{"compound": "molybdenum (Mo)", "space_group": "No. 229", "system": "random substitution of molybdenum by zinc, concentration of 6.0 per 100 host sites", "method": "PBEsol", "typical distance from Zn to the nearest Zn [Å]": 3.19, "typical distance from Zn to the nearest Mo [Å]": 2.71, "typical distance from Mo to the nearest Mo [Å]": 2.67}